Crystal	Symmetry	Method	Elastic constant (C44) [GPa]	Elastic constant (C55) [GPa]	Elastic constant (C66) [GPa]
diholmium tritelluride (Ho<sub>2</sub>Te<sub>3</sub>)	Fddd	r²SCAN+rVV10	20.4	30.3	21.1